Calculated properties

We ran HSE06 on the (1 1 0) RbSb$_{2}$Se$_{4}$ surface (P-1, no. 2) (10.6 Å film) and found that its calculated lowest direct band-gap energy E$_{dir}$ is 2.126 eV.
We ran LDA on a film, in (001) orientation, of SrPd$_{4}$Bi$_{2}$ (about 11 Å thick (on the ordered crystal's own axes), with Sn for the outermost Bi) and found that its DOS within ~0.2 eV of E$_{F}$ is 0.573 states/eV per atom.
When the (1 1 0) BaY$_{4}$In$_{5}$ surface (P4/mmm, no. 123) (8.0 Å film) is calculated with WC (remark: doubtful: it includes the strain energy of another functional's geometry), the surface formation energy is 1.0 J m⁻².
When P substituting for Te in Sc3As2Te (P63/mmc) (1 in 8) is calculated with PET-OMAD-S (machine-learned potential), the energy of substitution is 0.2 eV.
When Zr$_{3}$RuLiZn (I4/mmm, no. 139) is calculated with PET-OMAD-S (machine-learned potential), the Voigt–Reuss–Hill shear modulus is 39.07 GPa, the Young's modulus E in the Hill approximation is 104.4 GPa, the highest zone-center phonon frequency of the computed cell is 398.5 cm⁻¹, the mixing enthalpy with respect to P4/mmm Zr$_{3}$RuZn$_{2}$ and P4/mmm Zr$_{3}$RuLi$_{2}$ is -31.58 meV/atom, the VRH Poisson's ratio is 0.336 and the longitudinal wave speed c$_{L}$ in a polycrystal is 4.735 km s⁻¹.
We ran r²SCAN+SOC on the (1 1 0) Ba$_{3}$ZnN$_{2}$O surface (P4/mmm, no. 123) (11.5 Å film) and found that its ionisation energy is 2.4 eV.
We ran LDA on Y$_{16}$Sc$_{3}$Al$_{5}$O$_{36}$ (P1, no. 1) (remark: doubtful) and found that its hole effective mass (harmonic mean over directions) is 6.986 mₑ.
We ran r²SCAN+SOC on the neutral Ta$_{\mathrm{Mo}}$ defect (site 2 of 2) in TaWMo$_{2}$N$_{4}$ (C2, no. 5) (24-atom cell, from the pure elements) (remark: doubtful: it includes the strain energy of another functional's geometry) and found that its formation energy E$_{f}$ is -1.9 eV.